{"compound": "NiPb", "space_group": "P4/nmm", "method": "r²SCAN", "heat of formation [eV per atom]": 0.0}
{"compound": "Ba7 Hg1 O28 Sr6(032) surface", "space_group": "No. 2", "method": "r²SCAN", "valence band maximum below the vacuum level [eV]": 4.5}
{"compound": "Cu4 Hf7 S16", "space_group": "No. 166", "method": "r²SCAN", "shear modulus G [GPa]": 32, "Young's modulus [GPa]": 84}
{"compound": "Rb2PdSi5S12", "space_group": "P4/nbm", "method": "r²SCAN", "net spin moment [μ_B/atom]": 0.0}